Computed values

| compound | space group | system | theory | mean density of states in a window of roughly ±0.2 eV centred on E_F [states/eV per atom] |
|---|---|---|---|---|
| IrO₃ | R-3c | (11-20) surface plane, thickness t = 9.6 Å | vdW-DF2 | 0.557 |
| ThPtIn | P-62m | - | HSE | 0.326 |
| Ti₃Fe₂Ga | P4/mmm | - | LDA | 0.736 |
| Pd₂Ag₇ | P-31m | (0001) surface plane, thickness t = 20.8 Å | r2SCAN+SOC | 0.296 |